Simulation summary

At the HSE06 (relaxed in HSE06) level, the self-trapped-hole peroxide state (q = +2) in a-In-Ga-Zn-O with In:Ga:Zn = 1:2:1 (remark: a learned potential made the glass; not checked against measurements, and a related check on crystals missed) shows a standard deviation over sites at the top of the valence band of the effective correlation energy U of 0.24 eV.

At the HSE06 (relaxed in HSE06) level, self-trapped holes (a peroxide at charge +2) in amorphous InGaZnO4 (remark: a learned potential made the glass; not checked against measurements, and a related check on crystals missed) shows a standard deviation over sites at the top of the valence band of the effective correlation energy U of 0.21 eV.